Computed values

Pb3Nb2O8 (No. 166), at the lattice parameters of Ba3Nb2O8 by r²SCAN => conduction-band effective mass 1.60 m₀
RbAgC2 (P42/mmc) by TASK => conduction-band effective mass 0.40 m₀
Sr3MoO6 (No. 14), under biaxial strain of +1% in the (100) plane by GGA-PBEsol => conduction-band effective mass 0.96 m₀
Li5BiO5 (C2/m) by r²SCAN => conduction-band effective mass 0.59 m₀
WCl6 (R-3), +6.75% shear strain between [1-100] and [11-20] by GLLB-SC (remark: doubtful) => conduction-band effective mass 1.68 m₀
ScGaB2O6 (No. 148), at the lattice parameters of LuScB2O6 by GGA-PBEsol => conduction-band effective mass 1.60 m₀
RbTlCu2H4 (No. 216), at the lattice parameters of RbKCu2H4 by GGA-PBEsol => conduction-band effective mass 0.39 m₀
Y2MnZrS6 (R3) by TM => conduction-band effective mass 1.47 m₀
Sr2TeSe2 (I4/mmm), at 4 GPa by LAK => conduction-band effective mass 0.34 m₀
CaIn2SiO6 (No. 9), 2 GPa by GGA-PBEsol => conduction-band effective mass 0.34 m₀
pyrochlore Sc2Si2O7 (Fd-3m) by rSCAN => conduction-band effective mass 1.81 m₀
BiAlO3 (No. 161), at the lattice parameters of BiFeO3 by r2SCAN+rVV10 => conduction-band effective mass 0.37 m₀
Mg2PbZnTe4 (No. 8) by vdW-DF-cx (remark: doubtful: this method may have relaxed the cell to another structure than the given one) => conduction-band effective mass 0.65 m₀
Mg2HgZnS4 (No. 121), applied [100]–[001] shear of +2.25% by HSE => conduction-band effective mass 0.22 m₀
Cs2ZrClBr5 (No. 107) by GGA-PBEsol (remark: doubtful) => conduction-band effective mass 1.45 m₀
C6H8Cl2N2Ni (No. 13) by rMS-RPBEl => conduction-band effective mass 2.48 m₀
Mg2Hg2ZnTe5 (No. 119), under biaxial strain of -1% in the (001) plane by r²SCAN => conduction-band effective mass 0.10 m₀
CsTl2NbSe4 (No. 121) by GGA-PBEsol (remark: doubtful) => conduction-band effective mass 0.99 m₀
GdSbO4 (No. 88) by r²SCAN => conduction-band effective mass 0.40 m₀
ordered WSe0.25Te1.75 (No. 6), +1.6% [100] uniaxial strain by DFT-LDA => conduction-band effective mass 0.55 m₀
SrPtH4 (No. 71), applied [001]–[100] shear of +3.38% by r²SCAN => conduction-band effective mass 0.30 m₀
NaScBi2O6 (R3) by WC => conduction-band effective mass 0.53 m₀
γ-gallium selenide (No. 160), +1.5% [11-20] uniaxial strain by r2SCAN+D3(BJ) => conduction-band effective mass 0.14 m₀; vs observed: unstrained GaSe (phase not stated): electron mass 1.6 m_e (along c)
Sr2CuSb (No. 225) by WC (remark: doubtful: the gap is so narrow that the bands may be inverted) => conduction-band effective mass 0.15 m₀
BaSr2Ti3O9 (No. 164), +2.4% [11-20] uniaxial strain by mBJ (remark: doubtful: the result may have an error that comes from the set-up or the analysis) => conduction-band effective mass 0.79 m₀
Be2HgSe3 (Cc) by GGA-PBEsol => conduction-band effective mass 0.18 m₀
C14H8S2 (No. 14) by HSE12 => conduction-band effective mass 1.92 m₀
C6H10N4O (P-1) by rVV10 => conduction-band effective mass 2.62 m₀
KTlZn2As2 (No. 164), at the lattice parameters of KTlZn2P2 by vdW-DF-cx => conduction-band effective mass 0.30 m₀
ZnTiBr6 (No. 225) by PBEsol+U => conduction-band effective mass 0.37 m₀
SbNO (No. 24), -3% [001] uniaxial strain by DFT-LDA => conduction-band effective mass 0.41 m₀
wolframite-type indium vanadate, under biaxial strain of +1.6% in the (001) plane by HLE17 (remark: doubtful) => conduction-band effective mass 2.44 m₀